DFT results

amorphous indium gallium zinc oxide with an atomic ratio of In:Ga:Zn = 3:1:1, Zn atom (bonded to 4 O at 1.89 to 2.09 Å), undefected host, quenched structure no. 6 by LAK on r²SCAN geometries (remark: such values missed their lab check; a learned potential made the glass) -> C_Q (e²qQ/h) of ⁶⁷Zn -25.7 MHz
amorphous In-Zn oxide (In:Zn = 1:5), Zn atom (bonded to 3 O; to 4 O without the defect; 3.87 Å from the defect) at an O vacancy (charge +2; the missing O was bonded to 1 In and 3 Zn; nearest metals Zn at 2.0 Å, Zn at 2.2 Å, Zn at 2.5 Å, In at 2.6 Å and In at 3.3 Å) by r2SCAN meta-GGA (remark: such values missed their lab check; a learned potential made the glass) -> C_Q (e²qQ/h) of ⁶⁷Zn 55.4 MHz, asymmetry parameter η of the electric field gradient tensor 0.18